Simulation summary

Task: estimate the r2SCAN result for BIn3P2Sb2 in No. 6.
Answer: formation energy 0.05 eV per atom

Q: What does MACE-MPA-0 (machine-learned potential) give for WSnS4 in Pmmn (remark: doubtful: it includes the strain energy of another functional's geometry)?
A: The formation energy is -0.32 eV per atom.

Q: What does r2SCAN+D3(BJ)-ATM give for Ba3OS2 in No. 164 (P3m1 order with 17% unlike pairs)?
A: The formation energy is -2.54 eV per atom.

Q: What does LDA give for ordered Sn0.5Si0.5P in No. 122 (remark: doubtful: it includes the strain energy of another functional's geometry)?
A: The formation energy is 0.03 eV per atom.